Simulation summary

NaBaSn (space group Imm2), interstitial Be by the study of a defect (r2SCAN, against HSE06's band edges) → E_f(defect) at EF = (EV + EC)/2 for the most favorable chemical potentials 0.72 eV, formation energy of the interstitial with the Fermi level at midgap, referenced to the pure element 0.72 eV
RbHg(NO3)Br2 (space group P63/mmc) by r2SCAN+rVV10 → magnetization M 0.00 Bohr magnetons per atom
HgMg2Te3 (space group Cc, no. 9) by r2SCAN+rVV10 → calculated band-gap energy 1.71 eV
scheelite-type MoO4Pb by HSE06 → HSE06 minimum same-k energy spacing from the lowest conduction band to the next near the conduction band minimum (up to 5 eV) 0.48 eV